The reaction Cl* + H* → HCl(g) (recombinative desorption) at the two atoms of one dimer (Si-Cl and Si-H) on Si(001)-(2×1):H with one As atom in the nearest like top-layer position not directly bonded to the reaction site, which is itself not part of the H coverage (bare As (no H), cell area 2.36 nm²) was studied in r²SCAN+rVV10 (remark: this method missed its lab check on barriers; the saddle may be that of another motion), where its ΔE‡ equals 2.81 eV, its energy barrier of the reverse surface reaction, from adsorbed products equals 0.07 eV and its energetic span δE, max(Ej − Ei) with state j after state i, desorption included equals 3.05 eV.
Within HSE06-D3(BJ)//r²SCAN+rVV10, the reaction H2(g) + C2H5* → H* + C2H6(g) (exchange with a surface group; the molecule's H atom bonds to the surface group's C atom, and the rest of the molecule stays on the surface) at a surface Al atom on otherwise H-terminated AlN(0001) (three-quarters of the surface atoms H-terminated, an adjacent Al among them, A = 1.00 nm² per cell) (remark: not checked against measurements; the saddle covers only part of the step) is found to have a surface reaction barrier from the adsorbed reactant, E_act of 1.09 eV, an apparent activation energy (TS relative to the separated reactants) of 0.69 eV and a reverse barrier relative to an intermediate state of 1.24 eV.
Within rev-vdW-DF2//r²SCAN+rVV10, the reaction Ga(CH3)3(g) → Ga(CH3)2* + CH3* (dissociative adsorption; Ga(CH3)2 goes to the N rest atom and CH3 to the Ga adatom) at an adatom and the nearest rest atom (bare Ga and bare N) on clean Ga-adatom GaN(000-1)-(2×2) surface (1.05 nm² supercell) (remark: r2SCAN+rVV10 missed its lab check on barriers) is found to have a surface reaction barrier from the adsorbed reactant, E_act of 0.02 eV, an apparent activation energy (TS relative to the separated reactants) of -1.76 eV and a reverse activation energy of 1.36 eV.
Within HSE06-D3(BJ)//r²SCAN+rVV10 with a CCSD(T) cluster correction, the etch step (*O)SiF3 + HBr(g) → *OH + SiBrF3(g) (HBr breaking the last Si-O back bond; once the site has reacted with 2 HF) on amorphous SiO2 with 4.1 OH per nm² (at the Si that starts bonded to F at 1.56, F at 1.57, F at 1.57 and O at 1.60 Å, whose 1.60 Å bond breaks, 1.45 nm² cell) (remark: r2SCAN+rVV10 missed its lab check on barriers; a lower path may exist; one patch of a glass that a learned potential made; one site of one small amorphous model; the surface is metastable, as it has a lower form) is found to have an E(TS) − E(adsorbed reactants) of 1.46 eV, an E(TS) − E(separated reactants) of 1.07 eV and a backward activation energy Ea,b (adsorbed products as reference) of 0.83 eV.